Calculated properties

wurtzite GaN [P63mc], Ca on Ga's site next to Si on Ga's site, charge +1, spin 1/2, about C1 symmetry, nucleus: Ga with 4 N at 1.92 to 1.98 Å, 1.98 Å from the atom with the most spin / HSE06 hybrid DFT (remark: the isotropic part lacks core polarization) / gallium-69 hyperfine parameter along the principal axis of weakest coupling: -78.0 MHz / ⁶⁹Ga principal hyperfine coupling constant (second largest in magnitude): -81.9 MHz / ⁶⁹Ga principal hyperfine coupling constant (largest in magnitude): -86.1 MHz